Simulation summary

Compound, Case, Functional, Remark, Result
monoclinic ZrO₂, "zirconium-site lanthanum (La_Zr), charge 0, spin 1/2, about C1 symmetry, nucleus: Zr with 7 O at 2.03 to 2.33 Å, 3.93 Å from the atom with the most spin", PBEsol on HSE06 geometries, "a lower, rearranged state exists", quadrupole coupling eQVzz/h of ⁹¹Zr 22.5 MHz; net spin on the atom (in its Voronoi cell) 0.006 electrons
a-Ga₂O₃, "O atom (bonded to 3 Ga; 3.88 Å from the defect) at interstitial H (charge -1; as H on metal; nearest metals Ga at 1.6 Å, Ga at 2.2 Å, Ga at 2.5 Å, Ga at 2.6 Å and Ga at 3.2 Å)", HSE06 on r²SCAN geometries, such values missed their lab check; a learned potential made the glass; usually not the lowest form at this charge; includes a lasting rearrangement of the glass, quadrupole coupling C_Q of ¹⁷O 6.44 MHz
melt-quenched amorphous InGaZnO₄ (quench rate 3 K/ps), "In atom (bonded to 5 O at 2.06 to 2.34 Å), pristine, quenched model 5", DFT-r2SCAN, "such values missed their lab check, which had only other elements; a learned potential made the glass", quadrupole coupling C_Q of ¹¹⁵In 388 MHz; field-gradient asymmetry η 0.38
"Br-adsorbed Ag(100) (θ = 0.8 Br/nm², initially adsorbate-free surface)", in-plane supercell area: 1.33 nm2, r²SCAN+rVV10, from a provisional projection, mean Br-Ag ICOHP (added Br bonded to 4 Ag) -0.65 eV; mean Br-Ag bond order ICOBI (added Br bonded to 4 Ag) 0.11